Calculated properties

Calculations on Ag7Zr6F31 [R-3] (-1% uniaxial strain along [11-20]) with r²SCAN+rVV10+SOC yield a conduction-band effective mass of 0.72 m_e. Calculations on ordered WSe1.25Te0.75 [Cm] (+3.6% uniaxial strain along [010]) with rev-vdW-DF2 (remark: doubtful) yield a conduction-band effective mass of 0.55 m_e. With SG4, we obtain for Mg2Ta2O7 [C2/m] a conduction-band effective mass of 1.76 m_e. With DFT-PBEsol, we obtain for SrPb5Te6 [C2/m] (-3% biaxial strain in the (001) plane) a conduction-band effective mass of 0.13 m_e.